| crystal | symmetry | case | method | remark | result |
|---|---|---|---|---|---|
| Sr3Pd2As3 | Cmcm | (010) surface, 11.2 Å film | HSE | - | density of states within about 0.2 eV of the Fermi level 0.403 states/eV per atom |
| Pt5Al | P-62m, #189 | - | r2SCAN+SOC | - | density of states within about 0.2 eV of the Fermi level 0.823 states/eV per atom |
| AuAgIn | I4mm, #107 | - | DFT-LDA | - | density of states within about 0.2 eV of the Fermi level 0.305 states/eV per atom; mean Fermi velocity 11.36 10⁵ m/s |
| CaMg5Sn6 | - | (010) film, ~14 Å thick ({110} of the parent tetragonal lattice), outermost Mg replaced by Ag | TM | doubtful | density of states within about 0.2 eV of the Fermi level 0.408 states/eV per atom |
| (010)-oriented Pt3Ni2Al surface | Cmmm, #65 | 17.4 Å thick | HSE | - | density of states within about 0.2 eV of the Fermi level 0.243 states/eV per atom; spin polarisation near the Fermi level -11.50 % |
| Fe4CoAl2 | R-3m, #166 | - | vdW-DF2 | - | density of states within about 0.2 eV of the Fermi level 0.873 states/eV per atom; spin polarisation near the Fermi level -17.66 %; largest spin moment on one atom 2.173 μB |
| Zr2Ta3C5 | I4/mmm | (110) surface, 9.1 Å film | optB86b-vdW | - | density of states within about 0.2 eV of the Fermi level 0.243 states/eV per atom |
| Mn4FePtNi4 | - | (110) film, ~9 Å thick, indexed on the ordered crystal's axes, outermost Mn replaced by Cr | HISS | - | density of states within about 0.2 eV of the Fermi level 0.221 states/eV per atom; spin polarisation near the Fermi level 1.77 %; largest spin moment on one atom 4.244 μB |